{"compound": "Zr5Pb3As (zirconium lead arsenide)", "space_group": "P63/mcm, no. 193", "system": "Zn on the As site (ZnAs), site fraction 1/4", "method": "r2SCAN+SOC", "density of electronic states g(E) within roughly 0.4 eV on either side of the Fermi level [states/eV per atom]": 0.542}